Computed values

| compound | case | theory | remark | result |
|---|---|---|---|---|
| surface obtained from bare rutile TiO<sub>2</sub>(110) by removing 0.9 O per nm² and incorporating 2 Cl for every O lost | reaction O(surface) + Cl2(g) → 2 Cl(surface) + 1/2 O2(g), 1.15 nm² cell | rev-vdW-DF2//r²SCAN+rVV10 | not checked against measurements; a rebuilt layer, which a real surface needn't reach; sensitive to the slab's thickness | coverage-averaged reaction energy, 0 → this coverage -0.47 eV |
| initially bare Cu(110), after adsorbing 1.4 N per nm² | reaction NH3(g) → N(surface) + 3/2 H2(g), 0.72 nm² cell | rev-vdW-DF2//r²SCAN+rVV10 | r2SCAN+rVV10 missed its lab check | coverage-averaged reaction energy, 0 → this coverage 1.76 eV |
| HCl-adsorbed bixbyite Y<sub>2</sub>O<sub>3</sub>(111) (1.5 HCl/nm², initially bare) | reaction HCl(g) → HCl(surface, split or whole), 1.94 nm² cell | RPBE//r²SCAN+rVV10 | not checked against measurements | coverage-averaged reaction energy, 0 → this coverage -2.61 eV; coverage-averaged reaction energy, 0.5 nm⁻² → this coverage -2.56 eV |
| initially bare cubic TaN(100), after replacing 10.4 N per nm² by O | reaction N(surface) + 1/2 O2(g) → O(surface) + 1/2 N2(g), 0.77 nm² cell | r²SCAN+rVV10 | not checked against measurements; a rebuilt layer, which a real surface needn't reach; the starting surface has a lower form | coverage-averaged reaction energy, 0 → this coverage -2.72 eV |
| S-covered Al(111) at a coverage of 10.9 S atoms/nm², starting from the clean surface | reaction 1/2 S2(g) → S(surface), 0.83 nm² cell | RPBE//r²SCAN+rVV10 | r2SCAN+rVV10 missed its lab check; a rebuilt layer, which a real surface needn't reach | coverage-averaged reaction energy, 0 → this coverage -2.06 eV; coverage-averaged reaction energy, 7.3 nm⁻² → this coverage -2.11 eV |
| initially clean a-InGaZnO<sub>4</sub> with substitutional S_O at an areal density of 3.4 nm⁻² | reaction O(surface) + 1/2 S2(g) → S(surface) + 1/2 O2(g), 1.16 nm² cell | HSE06//r²SCAN+rVV10 | not checked against measurements; one patch of a glass that a learned potential made | coverage-averaged reaction energy, 0 → this coverage 0.42 eV |
| H-terminated Si(100)-(2×1), one H per dimer atom, after substituting I for 3.4 H per nm² | reaction H(surface) + 1/2 I2(g) → I(surface) + 1/2 H2(g), 1.18 nm² cell | RPBE//r²SCAN+rVV10 | r2SCAN+rVV10 missed its lab check on metals | coverage-averaged reaction energy, 0 → this coverage -0.70 eV |
| restructured hexagonal La<sub>2</sub>O<sub>3</sub>(0001) surface, hydroxylated with OH groups, onto which 3.3 HCl per nm² have been adsorbed | reaction HCl(g) → HCl(surface, split or whole), 1.20 nm² cell | r²SCAN+rVV10 | not checked against measurements; a rebuilt layer, which a real surface needn't reach | coverage-averaged reaction energy, 0 → this coverage -2.19 eV; coverage-averaged reaction energy, 1.7 nm⁻² → this coverage -2.01 eV |
| Br-substituted β-Ga<sub>2</sub>O<sub>3</sub>(010) (rearranged, initially clean, 2.9 O replaced per nm², 2 Br per replaced O) | reaction O(surface) + 2 HBr(g) → 2 Br(surface) + H2O(g), 1.37 nm² cell | r²SCAN+rVV10 | not checked against measurements; a rebuilt layer, which a real surface needn't reach | coverage-averaged reaction energy, 0 → this coverage -2.68 eV; coverage-averaged reaction energy, 0.7 nm⁻² → this coverage -2.44 eV |
| clean RuAl(110) surface after uptake of 12.0 Cl atoms/nm² | reaction 1/2 Cl2(g) → Cl(surface), 1.00 nm² cell | r²SCAN+rVV10 | this method missed its lab check; a rebuilt layer, which a real surface needn't reach; r2SCAN+rVV10's magnetism here may be an artefact | coverage-averaged reaction energy, 0 → this coverage -2.14 eV; coverage-averaged reaction energy, 8.0 nm⁻² → this coverage -1.45 eV |
| Cl-substituted β-Si<sub>3</sub>N<sub>4</sub>(0001) (rearranged, initially clean, 2.0 N replaced per nm², 3 Cl per replaced N) | reaction N(surface) + 3 HCl(g) → 3 Cl(surface) + NH3(g), 1.50 nm² cell | rev-vdW-DF2//r²SCAN+rVV10 | not checked against measurements; a rebuilt layer, which a real surface needn't reach; its edge-sharing tetrahedra may be unusually reactive | coverage-averaged reaction energy, 0 → this coverage -6.97 eV; coverage-averaged reaction energy, 1.3 nm⁻² → this coverage -7.38 eV |
| HCl-covered rutile SnO<sub>2</sub>(110) (2.3 HCl/nm², initially bare) | reaction HCl(g) → HCl(surface, split or whole), 1.29 nm² cell | RPBE//r²SCAN+rVV10 | not checked against measurements; sensitive to the slab's thickness | coverage-averaged reaction energy, 0 → this coverage -1.53 eV; coverage-averaged reaction energy, 1.6 nm⁻² → this coverage -1.45 eV |
| hydroxylated α-Al<sub>2</sub>O<sub>3</sub>(0001) with 15.3 bridging OH/nm², after substitution of 10.2 OH/nm² by Br | reaction OH(surface) + 1/2 Br2(g) → Br(surface) + 1/2 O2(g) + 1/2 H2(g), 1.37 nm² cell | RPBE//r²SCAN+rVV10 | not checked against measurements; a rebuilt layer, which a real surface needn't reach | coverage-averaged reaction energy, 0 → this coverage 2.12 eV |
| Br-covered Ru(0001) at a coverage of 1.3 Br atoms/nm², starting from the clean surface | reaction Br(g) → Br(surface), 0.76 nm² cell | r²SCAN+rVV10 | this method missed its lab check | coverage-averaged reaction energy, 0 → this coverage -3.92 eV |
| Br-covered Au(100) at a coverage of 17.8 Br atoms/nm², starting from the clean surface | reaction HBr(g) → Br(surface) + 1/2 H2(g), 1.34 nm² cell | RPBE//r²SCAN+rVV10 | r2SCAN+rVV10 missed its lab check; a rebuilt layer, which a real surface needn't reach | coverage-averaged reaction energy, 0 → this coverage 0.27 eV |
| fluorine-modified amorphous HfO<sub>2</sub> in which 1.7 out of 6.7 OH per nm² have been substituted by F | reaction OH(surface) + 1/2 F2(g) → F(surface) + 1/2 O2(g) + 1/2 H2(g), 1.20 nm² cell | rev-vdW-DF2//r²SCAN+rVV10 | not checked against measurements; one patch of a glass that a learned potential made | coverage-averaged reaction energy, 0 → this coverage -0.88 eV |
| AlN(10-10), with one F on each top Al and one H on each top N, after adsorbing 1.1 HF per nm² | reaction HF(g) → HF(surface, split or whole), 0.93 nm² cell | r²SCAN+rVV10 | not checked against measurements | coverage-averaged reaction energy, 0 → this coverage -0.56 eV |
| initially bare Ge(100), with buckled dimers (p(2×2)), after adsorbing 3.1 Cl per nm² | reaction 1/2 Cl2(g) → Cl(surface), 1.28 nm² cell | HSE06//r²SCAN+rVV10 | r2SCAN+rVV10 missed its lab check on metals | coverage-averaged reaction energy, 0 → this coverage -2.08 eV; coverage-averaged reaction energy, 1.6 nm⁻² → this coverage -2.07 eV |
| Br-covered Ag(100) at a coverage of 3.0 Br atoms/nm², starting from the clean surface | reaction Br(g) → Br(surface), 1.33 nm² cell | RPBE//r²SCAN+rVV10 | r2SCAN+rVV10 missed its lab check | coverage-averaged reaction energy, 0 → this coverage -2.42 eV |
| (101) surface of α-cristobalite SiO<sub>2</sub> at an initial F coverage of 4.9 nm⁻² and an added HF coverage of 0.6 nm⁻² | reaction HF(g) → HF(surface, split or whole), 1.63 nm² cell | RPBE//r²SCAN+rVV10 | not checked against measurements; a rebuilt layer, which a real surface needn't reach | coverage-averaged reaction energy, 0 → this coverage -0.26 eV |
| H-covered Pd(111) at a coverage of 1.3 H atoms/nm², starting from the clean surface | reaction 1/2 H2(g) → H(surface), 0.79 nm² cell | r²SCAN+rVV10 | this method missed its lab check; its electronic state is in doubt; r2SCAN+rVV10's magnetism here may be an artefact | coverage-averaged reaction energy, 0 → this coverage -0.64 eV |
| initially clean NiSi(010) (Pnma setting, b the shortest axis) after adsorption of 3.5 I/nm² | reaction I(g) → I(surface), 1.13 nm² cell | rev-vdW-DF2//r²SCAN+rVV10 | not checked against measurements; a rebuilt layer, which a real surface needn't reach; the starting surface has a lower form | coverage-averaged reaction energy, 0 → this coverage -2.66 eV |
| Cl-covered Ir(111) at a coverage of 7.9 Cl atoms/nm², starting from the clean surface | reaction 1/2 Cl2(g) → Cl(surface), 0.76 nm² cell | RPBE//r²SCAN+rVV10 | r2SCAN+rVV10 missed its lab check | coverage-averaged reaction energy, 0 → this coverage -1.07 eV; coverage-averaged reaction energy, 5.2 nm⁻² → this coverage -0.93 eV |
| initially bare wurtzite ZnO(10-10) after replacing 4.5 O per nm² by 2 F apiece | reaction O(surface) + 2 HF(g) → 2 F(surface) + H2O(g), 1.34 nm² cell | HSE06//r²SCAN+rVV10 | not checked against measurements | coverage-averaged reaction energy, 0 → this coverage -1.44 eV; coverage-averaged reaction energy, 3.0 nm⁻² → this coverage -1.20 eV |
| hydroxylated monoclinic ZrO<sub>2</sub>(-111) with 4.5×10¹⁴ bridging OH/cm², after adsorbing 6.0×10¹⁴ HCl/cm² | reaction HCl(g) → HCl(surface, split or whole), 1.33 nm² cell | RPBE//r²SCAN+rVV10 | not checked against measurements; a rebuilt layer, which a real surface needn't reach | coverage-averaged reaction energy, 0 → this coverage -0.66 eV; coverage-averaged reaction energy, 4.5 nm⁻² → this coverage -0.03 eV |
| clean NiAl(110) surface after uptake of 1.1 S atoms/nm² | reaction H2S(g) → S(surface) + H2(g), 0.92 nm² cell | r²SCAN+rVV10 | this method missed its lab check | coverage-averaged reaction energy, 0 → this coverage -1.85 eV |
| 2×1 dimer-reconstructed (100) face of Si<sub>0.5</sub>Ge<sub>0.5</sub>, with one Cl bonded to each dimer atom, once it has adsorbed 19.6 × 10¹⁴ O cm⁻² | reaction O(g) → O(surface), 1.23 nm² cell | HSE06//r²SCAN+rVV10 | r2SCAN+rVV10 missed its lab check on metals; a rebuilt layer, which a real surface needn't reach; one random arrangement of the alloy | coverage-averaged reaction energy, 0 → this coverage -6.43 eV |
| initially bare Ni(100), after adsorbing 1.0 H per nm² | reaction 1/2 H2(g) → H(surface), 0.96 nm² cell | rev-vdW-DF2//r²SCAN+rVV10 | r2SCAN+rVV10 missed its lab check | coverage-averaged reaction energy, 0 → this coverage -0.49 eV |
| fluorine-terminated MgO(111) slab with 13.1 bridging F per nm², modified by substituting 2 F for each of 1.1 O atoms per nm² | reaction O(surface) + 2 HF(g) → 2 F(surface) + H2O(g), 0.92 nm² cell | HSE06//r²SCAN+rVV10 | not checked against measurements; a rebuilt layer, which a real surface needn't reach | coverage-averaged reaction energy, 0 → this coverage -0.17 eV |
| initially bare Mo(110), after adsorbing 3.6 Cl per nm² | reaction HCl(g) → Cl(surface) + 1/2 H2(g), 0.84 nm² cell | rev-vdW-DF2//r²SCAN+rVV10 | r2SCAN+rVV10 missed its lab check | coverage-averaged reaction energy, 0 → this coverage -2.17 eV |